Relaxed structures from a DFT study of a Ga vacancy near the interface of Al2O3 on As-terminated In0.5Ga0.5As(001)

They can include metastable forms and reference structures, such as a clean host or a free molecule. Learned potentials proposed many of the starting structures, and made any amorphous part.

A periodic cell (Al58As56Ga23H4In24O81, net moment 1 μB), relaxed in HSE06:
246
Lattice="11.849 0 0 0 11.7451 0 -0.5169 -0.4714 31.2563" pbc="T T T"
As 0.942 0.779 0.244
As 7.934 2.093 0.198
As 4.181 4.769 0.214
H 5.286 5.807 0.324
As 8.146 7.793 0.274
As 10.754 4.967 0.409
As 0.762 6.628 0.483
As 9.633 9.747 0.626
As 3.504 9.412 0.652
In 0.027 2.851 1.539
In 5.845 8.801 1.543
Ga 2.714 11.558 1.59
Ga 8.566 0.077 1.725
In 5.773 3.029 1.67
Ga 2.693 5.821 1.901
Ga 9.068 6.03 1.866
In 11.753 8.719 1.87
As 4.176 1.397 3.008
As 10.145 1.482 3.075
As 7.455 4.496 3.095
As 4.263 7.289 3.181
As 7.306 10.258 3.198
As 1.478 4.215 3.285
As 1.46 10.233 3.296
As 10.216 7.385 3.505
In 5.736 0.025 4.633
In 11.665 -0.004 4.645
Ga 8.77 2.928 4.563
Ga 2.924 2.832 4.664
In 5.808 5.824 4.678
Ga 2.882 8.747 4.667
In -0.049 5.753 4.77
Ga 8.732 8.861 4.756
As 1.494 1.412 6.119
As 7.4 1.472 6.072
As 4.258 4.318 6.148
As 10.105 4.339 6.149
As 4.207 10.267 6.136
As 1.531 7.298 6.163
As 7.369 7.338 6.154
As 10.128 10.301 6.186
Ga 2.852 -0.026 7.616
Ga 8.766 0.036 7.591
In -0.085 2.905 7.592
In 5.861 2.903 7.634
Ga 2.891 5.824 7.589
Ga 8.768 5.875 7.595
In -0.089 8.792 7.605
In 5.806 8.824 7.628
As 4.247 1.442 9.093
As 10.156 1.46 9.067
As 1.503 4.396 9.056
As 7.42 4.42 9.096
As 4.232 7.304 9.061
As 10.145 7.335 9.075
As 1.494 10.269 9.094
As 7.425 10.303 9.068
Ga 2.884 2.949 10.527
Ga 8.832 2.965 10.52
In -0.103 5.854 10.529
Ga 2.87 8.767 10.518
Ga 8.789 8.841 10.541
In -0.093 0.015 10.556
In 5.882 0.021 10.578
In 5.8 5.868 10.575
As 1.471 1.554 11.99
As 7.47 1.554 12.028
As 10.22 4.344 12.034
As 1.47 7.343 11.984
As 7.402 7.362 12.003
As 4.297 10.218 11.96
As 10.158 10.317 12.031
As 4.185 4.43 12.064
Ga 2.899 0.026 13.268
Ga 8.81 5.857 13.367
Ga 8.871 0.136 13.505
In 5.823 2.983 13.51
Ga 2.687 5.835 13.528
In -0.128 8.781 13.466
In 5.873 8.843 13.559
In 0.044 3.054 13.653
As 1.559 10.347 14.721
As 4.382 1.244 14.785
As 4.137 7.311 14.939
As 10.107 7.264 14.885
As 7.602 10.349 14.916
As 7.505 4.421 14.971
As 10.314 1.521 15.133
As 1.67 4.355 15.221
In 6.194 6.301 16.164
Ga 2.909 9.011 16.279
In 5.819 -0.216 16.443
In -0.16 5.825 16.391
Ga 9.017 8.865 16.427
In 0.1 -0.144 16.469
Ga 8.873 3.028 16.54
As 0.883 8.037 17.444
As 6.84 8.329 17.513
H 8.609 0.462 17.774
As 7.45 1.434 17.762
As 10.92 9.628 17.95
As 3.979 2.378 17.988
As 4.073 10.356 18.028
As 2.394 0.482 18.062
As 10.067 4.577 18.209
H 1.311 7.779 18.875
Al 2.833 3.723 19.491
O 1.307 4.551 19.745
O 6.824 5.839 19.719
O 9.535 11.383 19.754
O -0.025 1.793 19.911
Al -0.237 3.598 19.862
Al 8.584 5.663 19.932
Al 6.867 7.784 19.874
Al 7.445 1.715 20.217
Al 1.554 0.916 20.305
O 6.827 9.54 20.267
O 3.771 5.03 20.381
O 8.711 7.417 20.415
Al 10.362 0.917 20.507
O 9.143 2.251 20.497
Al 8.235 10.592 20.531
Al 4.438 1.948 20.603
O 6.072 2.78 20.645
O 4.37 0.274 20.72
Al 5.525 10.76 20.704
Al 5.427 5.629 20.783
O 7.046 0.118 20.887
O 2.54 2.394 20.877
Al 2.078 5.735 20.998
O 5.37 7.392 21.014
O 0.997 -0.249 21.419
O 2.585 7.397 21.408
O 11.112 3.727 21.588
O 8.697 4.877 21.551
O 0.344 6.259 21.59
Al 9.755 8.164 21.693
O 11.458 8.744 21.904
O 9.061 9.8 21.887
Al 9.29 3.239 21.994
Al 4.101 8.177 22.012
O 4.675 9.873 22.055
O 10.423 0.647 22.294
O 6.198 5.061 22.335
Al 6.115 3.256 22.415
Al 1.024 7.699 22.416
O 4.393 2.642 22.459
O 1.992 4.675 22.46
Al 0.537 10.238 22.46
O 7.728 2.444 22.569
Al 0.19 4.846 22.619
Al 2.658 3.072 22.681
Al 7.867 5.803 22.882
O 9.183 7.081 22.995
O 1.838 9.25 23.069
Al 9.644 10.768 23.243
Al 11.34 1.761 23.339
O 1.138 2.416 23.326
Al 4.702 10.901 23.564
O 10.013 2.898 23.66
O 4.044 7.612 23.725
O 5.824 0.668 23.753
O 11.304 10.624 23.873
O 8.381 -0.055 24.014
Al 7.398 1.423 23.994
O 3.464 0.448 24.102
O 1.204 7.127 24.103
O 6.106 3.077 24.285
O 8.275 4.765 24.336
O 11.401 5.048 24.29
O 7.013 6.92 24.26
Al 4.579 1.879 24.393
O 6.041 9.931 24.372
O 8.937 9.347 24.525
O 3.165 3.214 24.593
Al 8.716 7.621 24.636
Al 2.52 8.442 24.572
Al 5.32 7.086 24.801
O 3.676 9.889 24.849
Al 9.906 4.203 24.863
O -0.086 1.327 25.015
Al 7.613 10.377 24.958
Al 6.641 4.576 25.072
Al 1.471 2.344 25.188
O 5.056 5.377 25.253
Al 0.794 5.896 25.344
Al -0.194 -0.352 25.421
Al 2.951 -0.358 25.658
O 7.846 1.606 25.786
Al 3.553 4.517 25.793
O 2.468 5.834 25.962
O 9.512 6.896 25.962
Al 5.228 9.771 25.983
O 1.292 10.686 25.962
O 4.879 1.938 26.232
O 0.947 3.682 26.2
O 2.393 1.25 26.263
O 5.257 8.009 26.317
O 2.155 8.364 26.323
O 9.816 3.382 26.42
O 10.256 -0.028 26.489
Al 9.463 1.597 26.587
O 7.019 10.185 26.596
Al 6.5 2.288 26.718
O 6.794 4.049 26.725
O 0.26 6.597 26.898
O 4.35 11.061 26.857
Al 10.567 7.454 27.219
O 11.095 9.166 27.262
O 3.443 3.786 27.449
Al 1.082 9.486 27.35
Al 3.444 1.97 27.511
Al 2.098 6.914 27.474
Al 1.068 3.612 27.955
Al 10.555 10.736 27.986
Al 5.159 7.553 28.055
Al 9.644 3.653 28.259
Al 6.719 4.786 28.329
O 3.785 6.471 28.266
Al 7.61 9.968 28.256
O 9.319 1.883 28.352
O 6.84 1.956 28.379
O 6.544 6.519 28.443
O 8.324 8.423 28.393
O 0.384 11.049 28.4
O 1.785 2.068 28.581
Al 4.692 11.169 28.62
O 11.304 4.04 28.65
O 1.638 5.213 28.718
O 1.733 8.384 28.665
O 8.979 11.062 28.702
O 8.422 4.847 28.759
O 10.292 6.699 28.822
O 4.657 9.105 28.763
O 4.394 1.282 28.883
Al 3.567 4.831 28.965
O 6.481 11.131 29.012
Al 8.398 6.816 29.092
O 2.913 10.983 29.145
Al 7.943 0.761 29.175
O 5.38 4.029 29.179
Al 1.492 0.404 29.323
Al -0.158 5.653 29.373
Al 3.018 9.228 29.571
Al 5.628 2.293 29.656
H 9.527 9.461 30.449

A periodic cell (Al58As56Ga23H4In24O81, charge -1), relaxed in HSE06:
246
Lattice="11.849 0 0 0 11.7451 0 -0.5169 -0.4714 31.2563" pbc="T T T"
As 7.909 2.1 0.123
As 4.19 4.872 0.237
As 0.89 0.79 0.262
H 5.288 5.921 0.309
As 8.134 7.902 0.26
As 10.757 5.077 0.461
As 0.767 6.732 0.499
As 3.456 9.455 0.648
As 9.633 9.85 0.599
In 0.03 2.92 1.525
In 5.825 8.898 1.52
In 5.801 3.107 1.628
Ga 2.7 11.621 1.589
Ga 8.552 0.16 1.708
Ga 2.699 5.93 1.911
Ga 9.064 6.148 1.883
In 11.761 8.833 1.856
As 4.185 1.492 2.994
As 10.134 1.573 3.07
As 7.459 4.585 3.09
As 4.269 7.396 3.197
As 7.294 10.349 3.195
As 1.483 4.305 3.28
As 1.463 10.324 3.323
As 10.219 7.513 3.511
In 5.744 0.134 4.633
In 11.667 0.109 4.647
Ga 8.782 3.03 4.566
Ga 2.942 2.937 4.656
In 5.819 5.924 4.676
Ga 2.897 8.851 4.691
In -0.043 5.859 4.756
Ga 8.73 8.975 4.765
As 1.499 1.534 6.12
As 7.414 1.579 6.086
As 4.276 4.421 6.158
As 10.12 4.446 6.157
As 1.541 7.394 6.173
As 7.377 7.44 6.166
As 4.226 10.38 6.16
As 10.134 10.415 6.198
Ga 2.867 0.112 7.615
Ga 8.785 0.152 7.615
In -0.068 3.023 7.617
Ga 2.907 5.926 7.6
Ga 8.782 5.982 7.606
In -0.07 8.906 7.604
In 5.9 3.032 7.653
In 5.831 8.934 7.655
As 4.249 1.599 9.093
As 10.177 1.578 9.107
As 1.507 4.528 9.093
As 7.468 4.53 9.143
As 4.252 7.397 9.075
As 10.164 7.448 9.076
As 1.504 10.407 9.085
As 7.453 10.422 9.098
Ga 2.894 8.909 10.484
In -0.064 0.137 10.592
In 5.886 0.175 10.559
Ga 2.909 3.107 10.564
Ga 8.881 3.077 10.603
In -0.126 5.968 10.568
In 5.829 5.974 10.611
Ga 8.839 8.953 10.561
As 4.332 10.326 11.903
As 1.567 1.625 12.019
As 1.431 7.539 11.962
As 7.474 7.46 12.009
As 7.439 1.695 12.057
As 4.248 4.528 12.129
As 10.219 10.414 12.085
As 10.297 4.446 12.163
Ga 3.095 0.151 13.303
Ga 2.833 6.157 13.4
Ga 8.855 0.245 13.454
Ga 8.79 5.936 13.454
In 5.992 9.038 13.483
In -0.048 8.943 13.619
In 5.797 2.993 13.7
In 0.212 3.088 13.733
As 4.172 7.67 14.765
As 1.655 10.591 14.887
As 4.048 1.562 15.001
As 10.081 7.387 14.95
As 7.546 10.57 14.952
As 10.227 1.715 15.079
As 7.386 4.669 15.064
As 1.647 4.876 15.208
In 11.508 -0.225 16.259
In 5.667 0.096 16.353
In 5.454 6.073 16.352
Ga 8.834 8.987 16.368
Ga 3.005 9.139 16.384
Ga 8.775 3.224 16.523
As 3.591 4.185 16.583
In -0.254 6.053 16.621
As 0.917 8.219 17.546
As 6.647 8.133 17.567
H 8.43 0.616 17.743
As 7.335 1.658 17.714
As 10.809 9.695 17.964
As 4.892 9.883 17.97
As 10.175 4.522 18.268
As 3.343 1.288 18.774
Al 3.043 3.718 18.945
H 1.242 8.022 19.008
O 1.481 4.286 19.693
O 6.953 5.672 19.679
O 9.519 11.328 19.651
O -0.033 1.698 19.775
Al -0.095 3.483 19.904
Al 8.7 5.564 19.952
Al 6.882 7.625 19.951
Al 7.305 1.704 20.171
O 3.893 4.832 20.181
Al 1.523 0.864 20.364
Al 10.336 0.892 20.364
O 9.047 2.178 20.445
O 8.737 7.325 20.405
O 6.898 9.355 20.383
Al 8.226 10.512 20.418
O 6.994 0.012 20.568
Al 5.517 5.373 20.68
Al 5.507 10.565 20.691
O 5.915 2.649 20.756
Al 2.216 5.47 20.914
O 5.405 7.132 20.98
Al 4.203 1.679 21.06
O 0.731 11.239 21.086
O 2.586 7.189 21.27
O 8.842 4.739 21.54
O 4.7 0.117 21.648
O 2.339 1.861 21.601
O 0.414 5.937 21.571
O 11.224 3.419 21.664
Al 9.648 8.119 21.756
O 11.396 8.485 21.787
O 9.102 9.836 21.834
Al 4.088 7.923 21.925
O 4.584 9.571 21.88
Al 9.295 3.06 22.015
O 10.412 0.775 22.19
O 6.283 4.938 22.291
Al 1.016 7.486 22.265
Al 0.44 10.029 22.253
Al 6.108 3.159 22.512
O 2.266 4.647 22.462
O 7.72 2.34 22.605
O 4.396 2.653 22.677
Al 0.399 4.611 22.762
Al 7.92 5.593 22.811
Al 2.645 3.019 22.916
O 1.788 9.133 22.863
O 8.937 7.044 22.997
Al 9.695 11.026 22.983
Al 11.419 1.945 23.177
Al 4.629 10.983 23.288
O 0.93 3.019 23.588
O 3.955 7.501 23.684
O 11.21 10.478 23.676
O 9.992 2.832 23.752
O 8.403 -0.126 23.964
O 5.864 0.685 23.997
O 1.155 7.129 24.016
O 3.439 0.494 24.129
Al 7.446 1.385 24.082
O 5.952 9.91 24.152
O 8.301 4.711 24.311
O 11.356 5.106 24.318
O 6.146 3.134 24.404
Al 2.46 8.45 24.439
Al 4.593 1.862 24.513
O 6.853 6.627 24.522
O 0.264 1.056 24.552
O 8.768 9.111 24.647
Al 8.55 7.426 24.728
O 3.59 9.885 24.701
O 3.08 3.11 24.753
Al 7.54 10.264 24.78
Al 9.907 4.22 24.899
Al 5.133 6.998 24.858
Al 6.611 4.755 25.077
Al -0.186 11.282 25.187
Al 1.415 2.261 25.307
O 4.873 5.317 25.342
Al 0.631 6.088 25.318
Al 2.909 11.351 25.607
O 7.883 1.604 25.822
Al 5.154 9.782 25.784
Al 3.418 4.467 25.873
O 1.245 10.587 25.859
O 2.221 5.688 25.993
O 9.469 6.713 25.995
O 2.11 8.277 26.222
O 4.845 1.977 26.328
O 5.133 8.041 26.282
O 10.419 0.133 26.353
O 2.347 1.139 26.377
O 0.712 3.365 26.407
O 6.91 10.173 26.432
O 9.765 3.432 26.472
Al 9.475 1.651 26.608
Al 6.5 2.396 26.632
O 6.797 4.156 26.726
O 4.285 10.973 26.798
O 0.149 6.686 26.923
Al 10.408 7.505 27.241
O 11.031 9.2 27.152
Al 1.036 9.423 27.248
Al 2.007 6.875 27.448
O 3.319 3.75 27.526
Al 3.398 1.93 27.571
Al 10.582 10.809 27.825
Al 5.069 7.574 28.016
Al 7.61 9.951 28.036
Al 0.982 3.536 28.091
O 3.715 6.448 28.209
O 8.374 8.4 28.213
O 6.835 1.993 28.306
Al 9.583 3.683 28.291
Al 6.663 4.835 28.337
O 9.315 1.888 28.376
O 0.378 11.02 28.369
O 6.476 6.575 28.46
O 8.961 11.079 28.461
O 1.703 8.385 28.6
Al 4.678 11.109 28.55
O 1.777 2.037 28.721
O 11.224 4.046 28.775
O 8.36 4.886 28.812
O 1.552 5.214 28.759
O 4.606 9.095 28.792
O 4.401 1.225 28.893
O 10.239 6.737 28.868
O 6.499 11.092 28.886
Al 3.494 4.837 28.979
Al 7.901 0.735 29.051
Al 8.351 6.849 29.078
O 2.896 10.977 29.144
O 5.334 4.029 29.168
Al 1.463 0.355 29.325
Al -0.218 5.686 29.397
Al 2.957 9.234 29.547
Al 5.628 2.282 29.578
H 9.493 9.598 30.415

A periodic cell (Al58As56Ga23H4In24O81, charge -2, net moment 1 μB), relaxed in HSE06:
246
Lattice="11.849 0 0 0 11.7451 0 -0.5169 -0.4714 31.2563" pbc="T T T"
As 7.907 2.105 0.114
As 4.185 4.87 0.233
As 0.887 0.792 0.258
H 5.282 5.919 0.31
As 8.129 7.901 0.257
As 10.75 5.072 0.457
As 0.76 6.729 0.499
As 3.449 9.454 0.646
As 9.63 9.849 0.596
In 0.022 2.917 1.53
In 5.816 8.895 1.527
In 5.796 3.101 1.628
Ga 2.691 11.618 1.593
Ga 8.548 0.16 1.705
Ga 2.694 5.925 1.911
Ga 9.057 6.143 1.881
In 11.753 8.828 1.861
As 4.179 1.486 2.991
As 10.127 1.568 3.071
As 7.452 4.583 3.089
As 4.262 7.39 3.199
As 7.29 10.35 3.191
As 1.477 4.302 3.28
As 1.455 10.32 3.325
As 10.211 7.506 3.511
In 5.737 0.13 4.638
Ga 8.774 3.026 4.572
In 11.659 0.104 4.655
Ga 2.934 2.93 4.66
In 5.812 5.919 4.683
Ga 2.89 8.846 4.698
In -0.049 5.854 4.764
Ga 8.723 8.971 4.769
As 1.491 1.53 6.122
As 7.406 1.575 6.088
As 4.269 4.411 6.157
As 10.113 4.439 6.159
As 1.534 7.389 6.177
As 7.369 7.437 6.166
As 4.22 10.374 6.161
As 10.127 10.407 6.2
Ga 2.857 0.103 7.624
Ga 8.778 0.146 7.624
In -0.076 3.016 7.631
Ga 2.9 5.916 7.61
Ga 8.775 5.978 7.614
In -0.076 8.9 7.619
In 5.888 3.022 7.664
In 5.825 8.93 7.666
As 4.237 1.587 9.097
As 10.172 1.566 9.111
As 1.5 4.52 9.101
As 7.46 4.523 9.141
As 4.246 7.387 9.076
As 10.158 7.441 9.08
As 1.5 10.399 9.094
As 7.444 10.421 9.103
Ga 2.889 8.893 10.501
In -0.067 0.129 10.615
In 5.874 0.17 10.579
Ga 2.893 3.087 10.582
Ga 8.87 3.067 10.611
In -0.127 5.968 10.586
In 5.822 5.966 10.62
Ga 8.839 8.956 10.573
As 4.327 10.312 11.914
As 1.564 1.608 12.044
As 1.418 7.546 11.978
As 7.47 7.456 12.003
As 7.435 1.683 12.063
As 4.238 4.516 12.128
As 10.209 10.411 12.097
As 10.291 4.431 12.156
Ga 3.06 0.092 13.351
Ga 8.789 5.931 13.449
Ga 2.821 6.147 13.401
Ga 8.879 0.265 13.493
In 5.995 9.026 13.498
In 5.796 2.985 13.702
In -0.051 8.976 13.664
In 0.16 3.039 13.762
As 4.171 7.65 14.765
As 10.083 7.379 14.939
As 1.6 10.612 14.941
As 4.06 1.536 14.997
As 7.566 10.545 14.955
As 10.26 1.628 15.138
As 7.377 4.674 15.058
As 1.635 4.847 15.192
In 5.682 0.064 16.342
Ga 8.806 3.2 16.448
In 5.444 6.066 16.371
Ga 8.899 9.003 16.39
Ga 2.985 9.135 16.356
As 3.586 4.165 16.572
In -0.248 6.048 16.608
In -0.009 0.062 16.724
As 0.921 8.195 17.55
As 6.642 8.13 17.563
H 8.43 0.623 17.728
As 7.338 1.67 17.673
As 10.804 9.645 17.986
As 4.878 9.867 17.969
As 10.171 4.515 18.251
As 3.351 1.294 18.781
Al 3.044 3.724 18.938
H 1.277 7.946 18.997
O 9.52 11.344 19.65
O 1.487 4.295 19.698
O 6.954 5.664 19.682
O -0.028 1.722 19.809
Al -0.098 3.507 19.899
Al 8.705 5.56 19.933
Al 6.88 7.626 19.939
Al 7.3 1.706 20.115
O 3.897 4.836 20.186
Al 10.331 0.913 20.349
Al 1.527 0.877 20.364
O 9.034 2.186 20.441
O 8.729 7.317 20.409
O 6.899 9.353 20.389
Al 8.226 10.514 20.395
O 6.99 0.016 20.528
Al 5.522 5.373 20.681
Al 5.501 10.567 20.663
O 5.933 2.651 20.759
Al 2.225 5.477 20.911
O 5.411 7.131 20.989
Al 4.213 1.684 21.058
O 0.741 11.252 21.096
O 2.59 7.196 21.276
O 8.852 4.737 21.529
O 4.718 0.124 21.648
O 2.349 1.866 21.61
O 0.418 5.945 21.572
O 11.226 3.433 21.672
Al 9.646 8.126 21.742
O 11.396 8.489 21.794
O 9.101 9.844 21.826
Al 4.095 7.928 21.922
O 4.58 9.579 21.874
Al 9.297 3.057 22.012
O 10.407 0.799 22.182
Al 0.44 10.034 22.246
O 6.293 4.941 22.299
Al 1.018 7.493 22.262
Al 6.124 3.158 22.513
O 2.274 4.66 22.464
O 7.734 2.35 22.63
O 4.408 2.66 22.68
Al 0.404 4.622 22.76
Al 7.937 5.593 22.789
Al 2.654 3.03 22.912
O 1.786 9.143 22.866
O 8.935 7.053 22.995
Al 9.699 11.047 22.957
Al 11.428 1.963 23.163
Al 4.637 10.985 23.275
O 0.938 3.033 23.589
O 3.959 7.511 23.685
O 11.204 10.491 23.665
O 10.001 2.84 23.758
O 8.411 -0.133 23.962
O 5.873 0.688 24.005
O 1.16 7.136 24.016
O 3.448 0.499 24.127
Al 7.458 1.378 24.084
O 5.955 9.91 24.148
O 8.305 4.728 24.304
O 11.361 5.116 24.318
O 6.146 3.143 24.417
Al 2.463 8.458 24.434
O 0.272 1.065 24.537
Al 4.6 1.868 24.509
O 6.851 6.639 24.546
Al 8.551 7.416 24.73
O 8.769 9.1 24.675
O 3.591 9.892 24.701
O 3.085 3.116 24.753
Al 7.545 10.258 24.776
Al 9.91 4.232 24.894
Al 5.132 7.009 24.862
Al 6.612 4.772 25.069
Al -0.185 11.294 25.172
Al 1.418 2.269 25.299
O 4.871 5.328 25.343
Al 0.634 6.096 25.315
Al 2.91 -0.386 25.6
O 7.892 1.609 25.821
Al 5.154 9.793 25.779
Al 3.42 4.474 25.87
O 1.243 10.595 25.852
O 2.222 5.695 25.996
O 9.477 6.705 25.996
O 2.111 8.286 26.219
O 10.427 0.146 26.348
O 4.846 1.983 26.327
O 5.127 8.054 26.286
O 2.347 1.145 26.372
O 0.714 3.368 26.405
O 6.907 10.185 26.429
O 9.766 3.445 26.47
Al 9.483 1.664 26.602
Al 6.503 2.412 26.612
O 6.801 4.172 26.72
O 4.282 10.98 26.797
O 0.154 6.694 26.924
Al 10.412 7.509 27.237
O 11.032 9.205 27.15
Al 1.036 9.433 27.242
Al 2.01 6.886 27.444
O 3.319 3.756 27.525
Al 3.401 1.935 27.564
Al 10.584 10.818 27.815
Al 5.068 7.584 28.017
Al 7.611 9.961 28.029
Al 0.985 3.542 28.088
O 3.714 6.458 28.211
O 8.371 8.409 28.213
O 6.836 2.004 28.291
Al 9.583 3.693 28.287
Al 6.664 4.846 28.331
O 9.319 1.898 28.372
O 0.379 11.027 28.364
O 8.962 11.09 28.449
O 6.475 6.585 28.459
Al 4.678 11.117 28.548
O 1.705 8.395 28.596
O 1.777 2.042 28.719
O 11.225 4.053 28.771
O 8.361 4.896 28.81
O 1.554 5.218 28.76
O 4.607 9.104 28.796
O 4.402 1.233 28.89
O 10.24 6.745 28.866
O 6.5 11.1 28.881
Al 7.901 0.747 29.04
Al 3.493 4.843 28.978
Al 8.352 6.858 29.078
O 2.897 10.986 29.145
O 5.337 4.038 29.163
Al 1.462 0.361 29.323
Al -0.216 5.692 29.396
Al 2.956 9.243 29.547
Al 5.633 2.291 29.567
H 9.494 9.593 30.412

A periodic cell (Al58As56Ga23H4In24O81, charge -3), relaxed in HSE06:
246
Lattice="11.849 0 0 0 11.7451 0 -0.5169 -0.4714 31.2563" pbc="T T T"
As 7.9 2.106 0.126
As 0.893 0.777 0.24
As 4.159 4.81 0.205
H 5.256 5.854 0.341
As 8.112 7.849 0.254
As 10.672 4.958 0.425
As 0.681 6.618 0.473
As 3.432 9.411 0.638
As 9.603 9.797 0.609
In 5.783 8.826 1.545
In 11.82 2.851 1.553
In 5.751 3.036 1.636
Ga 2.656 11.56 1.603
Ga 8.518 0.107 1.712
Ga 2.641 5.838 1.887
Ga 9.019 6.054 1.875
In 11.713 8.73 1.86
As 4.137 1.416 3.003
As 10.089 1.492 3.093
As 7.399 4.513 3.102
As 4.208 7.302 3.19
As 7.258 10.283 3.195
As 1.434 4.231 3.286
As 1.406 10.24 3.317
As 10.164 7.417 3.51
Ga 8.719 2.946 4.589
In 5.688 0.043 4.651
In 11.612 0.006 4.679
Ga 2.879 2.849 4.68
In 5.746 5.832 4.703
Ga 2.836 8.759 4.7
In 11.748 5.77 4.782
Ga 8.676 8.88 4.782
As 1.448 1.432 6.142
As 7.353 1.486 6.098
As 4.206 4.323 6.184
As 10.062 4.351 6.172
As 1.48 7.305 6.187
As 7.313 7.35 6.178
As 4.169 10.279 6.163
As 10.075 10.311 6.219
Ga 8.718 0.05 7.646
In 11.718 2.919 7.65
Ga 2.828 5.83 7.645
Ga 8.713 5.879 7.639
Ga 2.814 -0.006 7.657
In 5.816 2.907 7.688
In 5.763 8.834 7.69
In 11.712 8.798 7.654
As 4.205 1.448 9.143
As 10.108 1.472 9.12
As 1.44 4.414 9.124
As 7.377 4.423 9.145
As 4.182 7.302 9.103
As 10.093 7.336 9.109
As 1.452 10.285 9.118
As 7.381 10.322 9.124
In -0.118 0.033 10.62
Ga 2.849 2.97 10.606
Ga 8.778 2.963 10.62
In 11.652 5.855 10.631
Ga 2.826 8.784 10.573
Ga 8.755 8.846 10.61
In 5.835 0.027 10.677
In 5.737 5.853 10.65
As 1.476 1.531 12.046
As 1.399 7.369 12.023
As 7.362 7.355 12.035
As 4.263 10.188 12.017
As 7.41 1.571 12.125
As 10.153 10.311 12.085
As 4.174 4.397 12.153
As 10.131 4.352 12.156
Ga 2.997 0.063 13.379
Ga 8.636 5.831 13.527
Ga 8.867 0.139 13.559
Ga 2.672 5.894 13.557
In -0.125 8.823 13.606
In 5.846 8.788 13.64
In 5.76 2.908 13.745
In 0.045 3.038 13.709
As 1.579 10.412 14.838
As 10.006 7.291 14.929
As 7.514 10.391 14.932
As 4.011 1.488 15.047
As 4.123 7.298 14.972
As 10.306 1.528 15.169
As 7.251 4.593 15.206
As 1.631 4.434 15.254
In 5.701 -0.011 16.307
In -0.187 5.907 16.399
Ga 8.845 8.902 16.419
Ga 2.945 9 16.36
Ga 8.831 3.132 16.452
In 0.157 -0.037 16.65
In 5.166 5.73 16.87
As 6.622 8.038 17.521
As 0.85 8.092 17.489
As 7.455 1.503 17.63
H 8.604 0.519 17.691
As 10.814 9.629 17.93
As 4.834 9.811 17.951
As 10.225 4.542 18.213
As 2.348 0.132 18.258
As 4.002 1.939 18.392
Al 3.33 4.213 18.762
H 1.177 7.771 18.932
O 1.642 4.474 19.569
O 7.044 5.738 19.723
O 9.607 11.401 19.682
O 0.005 1.812 19.81
Al 0.044 3.612 19.819
Al 8.801 5.627 19.907
Al 6.974 7.704 19.895
Al 7.368 1.741 20.048
Al 10.357 1.019 20.337
O 3.995 5.038 20.265
O 6.969 9.435 20.313
Al 1.474 0.84 20.361
O 9.067 2.273 20.402
O 8.822 7.39 20.395
Al 8.292 10.582 20.393
O 7.059 0.079 20.583
Al 5.549 10.627 20.569
O 6.054 2.734 20.723
Al 5.627 5.511 20.735
Al 4.318 1.837 20.872
Al 2.29 5.587 20.911
O 5.531 7.256 21.038
O 2.476 1.967 21.334
O 2.663 7.303 21.308
O 0.676 -0.302 21.382
O 4.668 0.213 21.435
O 8.944 4.813 21.515
O 11.301 3.532 21.6
O 0.494 6.028 21.558
Al 9.689 8.189 21.749
O 11.434 8.555 21.844
O 9.126 9.899 21.845
Al 4.184 8.032 21.937
O 4.686 9.689 21.885
Al 9.375 3.127 21.971
O 10.351 0.902 22.187
O 6.368 5.005 22.326
Al 1.077 7.568 22.272
O 2.302 4.69 22.424
Al 0.433 10.089 22.363
Al 6.194 3.207 22.479
O 7.822 2.451 22.639
O 4.459 2.731 22.586
Al 0.452 4.654 22.705
Al 2.71 3.042 22.766
Al 8.023 5.633 22.77
O 1.814 9.215 22.906
O 8.969 7.117 23.001
Al 9.702 11.13 22.95
Al 11.451 1.969 23.153
Al 4.729 11.131 23.159
O 1.025 2.973 23.468
O 10.086 2.939 23.719
O 4.021 7.584 23.691
O 11.166 10.551 23.73
O 5.903 0.806 23.81
O 8.425 -0.082 23.984
Al 7.497 1.447 24.048
O 1.217 7.182 24.021
O 3.503 0.535 24.063
O 5.968 10.056 24.164
O 8.364 4.793 24.307
O -0.396 5.132 24.296
Al 4.634 1.947 24.436
O 6.177 3.196 24.386
Al 2.503 8.504 24.451
O 0.239 1.135 24.586
O 6.889 6.693 24.595
O 3.136 3.166 24.677
Al 8.579 7.449 24.741
O 8.77 9.132 24.728
O 3.598 9.919 24.743
Al 7.569 10.308 24.803
Al 9.973 4.287 24.884
Al 5.17 7.055 24.877
Al 6.655 4.822 25.042
Al 1.469 2.325 25.228
Al -0.187 11.354 25.217
O 4.909 5.367 25.324
Al 0.703 6.119 25.306
Al 2.938 -0.344 25.557
O 7.907 1.655 25.8
Al 3.458 4.503 25.825
Al 5.155 9.859 25.77
O 1.258 10.652 25.857
O 2.297 5.754 25.984
O 9.546 6.726 25.975
O 2.119 8.327 26.231
O 2.385 1.202 26.301
O 4.886 2.001 26.266
O 0.8 3.455 26.336
O 5.15 8.114 26.289
O 10.423 0.176 26.389
O 6.915 10.243 26.449
O 9.814 3.473 26.455
Al 9.491 1.702 26.604
Al 6.525 2.453 26.599
O 6.827 4.207 26.698
O 4.296 11.053 26.798
O 0.203 6.693 26.933
Al 10.469 7.529 27.218
O 11.06 9.231 27.161
Al 1.066 9.481 27.247
Al 2.063 6.927 27.441
Al 3.44 1.96 27.51
O 3.369 3.782 27.486
Al 10.597 10.838 27.844
Al 1.034 3.58 28.033
Al 5.105 7.633 28.013
Al 7.618 10.005 28.046
O 3.758 6.498 28.215
O 8.371 8.455 28.234
O 6.849 2.043 28.281
Al 9.62 3.734 28.28
Al 6.695 4.884 28.306
O 9.328 1.946 28.371
O 6.505 6.62 28.435
O 0.404 11.055 28.363
O 8.977 11.124 28.483
Al 4.695 11.161 28.544
O 1.731 8.429 28.601
O 1.792 2.064 28.664
O 11.275 4.098 28.723
O 1.611 5.25 28.725
O 8.392 4.938 28.778
O 10.27 6.781 28.846
O 4.632 9.149 28.795
O 4.417 1.282 28.861
Al 3.542 4.866 28.948
O 6.51 11.149 28.894
Al 7.912 0.788 29.051
O 5.366 4.086 29.149
Al 8.374 6.892 29.068
O 2.924 11.022 29.161
Al 1.486 0.398 29.319
Al -0.152 5.743 29.317
Al 5.645 2.333 29.561
Al 2.983 9.275 29.555
H 9.47 9.546 30.426
